When GdYO2(OH)2 [No. 6] is calculated with r²SCAN shifted to the HSE06 gap, the threshold energy for direct absorption of 1 per micrometer is 6.13 eV, the calculated absorption edge offset above E_g is 0.50 eV, the threshold energy for direct absorption of 10 per micrometer is 6.35 eV, the direct absorption coefficient at 589 nm is 0.00 per μm and the maximum theoretical PV efficiency for a 0.5-micrometer-thick absorber (direct absorption only) is 0.0 %.
When C9H7ClF3NO4S [No. 2] is calculated with r²SCAN+rVV10 shifted to the HSE06 gap, the threshold energy for direct absorption of 1 per micrometer is 3.88 eV, the calculated absorption edge offset above E_g is 0.00 eV, the threshold energy for direct absorption of 10 per micrometer is 3.91 eV, the direct absorption coefficient at 589 nm is 0.00 per μm and the maximum theoretical PV efficiency for a 0.5-micrometer-thick absorber (direct absorption only) is 0.1 %.
We ran r²SCAN shifted to the HSE06 gap with spin–orbit coupling on KNpO4 [No. 14] and found that its threshold energy for direct absorption of 1 per micrometer is 2.99 eV, its calculated absorption edge offset above E_g is 0.12 eV, its threshold energy for direct absorption of 10 per micrometer is 3.68 eV, its direct absorption coefficient at 589 nm is 0.00 per μm and its maximum theoretical PV efficiency for a 0.5-micrometer-thick absorber (direct absorption only) is 4.8 %.
We ran r²SCAN shifted to the HSE06 gap on Mg2HfSnO6 [No. 146] and found that its threshold energy for direct absorption of 1 per micrometer is 5.77 eV, its calculated absorption edge offset above E_g is 0.08 eV, its threshold energy for direct absorption of 10 per micrometer is 6.20 eV, its direct absorption coefficient at 589 nm is 0.00 per μm and its maximum theoretical PV efficiency for a 0.5-micrometer-thick absorber (direct absorption only) is 0.0 %.
We ran r²SCAN+U shifted to the HSE06 gap on Na3CrSiO4(CO3) [No. 11] and found that its threshold energy for direct absorption of 1 per micrometer is 4.98 eV, its calculated absorption edge offset above E_g is 0.02 eV, its threshold energy for direct absorption of 10 per micrometer is 6.21 eV, its direct absorption coefficient at 589 nm is 0.00 per μm and its maximum theoretical PV efficiency for a 0.5-micrometer-thick absorber (direct absorption only) is 0.0 %.
When KCuC2 [No. 131] is calculated with r²SCAN shifted to the HSE06 gap, the threshold energy for direct absorption of 1 per micrometer is 3.10 eV, the calculated absorption edge offset above E_g is 0.01 eV, the threshold energy for direct absorption of 10 per micrometer is 3.36 eV, the direct absorption coefficient at 589 nm is 0.00 per μm and the maximum theoretical PV efficiency for a 0.5-micrometer-thick absorber (direct absorption only) is 3.4 %.
We ran r²SCAN+rVV10 shifted to the HSE06 gap on Rb2NaI3 [Immm] and found that its threshold energy for direct absorption of 1 per micrometer is 4.71 eV, its calculated absorption edge offset above E_g is 0.08 eV, its threshold energy for direct absorption of 10 per micrometer is 5.59 eV, its direct absorption coefficient at 589 nm is 0.00 per μm and its maximum theoretical PV efficiency for a 0.5-micrometer-thick absorber (direct absorption only) is 0.0 %.
We ran r²SCAN+rVV10 shifted to the HSE06 gap on CsUV3O11 [No. 14] and found that its threshold energy for direct absorption of 1 per micrometer is 3.38 eV, its calculated absorption edge offset above E_g is 0.00 eV, its threshold energy for direct absorption of 10 per micrometer is 3.47 eV, its direct absorption coefficient at 589 nm is 0.00 per μm and its maximum theoretical PV efficiency for a 0.5-micrometer-thick absorber (direct absorption only) is 1.8 %.
We ran r²SCAN shifted to the HSE06 gap on InAs3O9 [No. 9] and found that its threshold energy for direct absorption of 1 per micrometer is 5.08 eV, its calculated absorption edge offset above E_g is 0.54 eV, its threshold energy for direct absorption of 10 per micrometer is 5.72 eV, its direct absorption coefficient at 589 nm is 0.00 per μm and its maximum theoretical PV efficiency for a 0.5-micrometer-thick absorber (direct absorption only) is 0.0 %.
When LaPS4 [No. 14] is calculated with r²SCAN+rVV10 shifted to the HSE06 gap, the threshold energy for direct absorption of 1 per micrometer is 3.59 eV, the calculated absorption edge offset above E_g is 0.45 eV, the threshold energy for direct absorption of 10 per micrometer is 4.19 eV, the direct absorption coefficient at 589 nm is 0.00 per μm and the maximum theoretical PV efficiency for a 0.5-micrometer-thick absorber (direct absorption only) is 1.0 %.
We ran r²SCAN shifted to the HSE06 gap on AgTeOF3 [No. 86] and found that its threshold energy for direct absorption of 1 per micrometer is 4.90 eV, its calculated absorption edge offset above E_g is 0.35 eV, its threshold energy for direct absorption of 10 per micrometer is 5.02 eV, its direct absorption coefficient at 589 nm is 0.00 per μm and its maximum theoretical PV efficiency for a 0.5-micrometer-thick absorber (direct absorption only) is 0.0 %.
We ran r²SCAN shifted to the HSE06 gap on Ba3(BO3)2 [No. 58] and found that its threshold energy for direct absorption of 1 per micrometer is 5.13 eV, its calculated absorption edge offset above E_g is 0.40 eV, its threshold energy for direct absorption of 10 per micrometer is 6.16 eV, its direct absorption coefficient at 589 nm is 0.00 per μm and its maximum theoretical PV efficiency for a 0.5-micrometer-thick absorber (direct absorption only) is 0.0 %.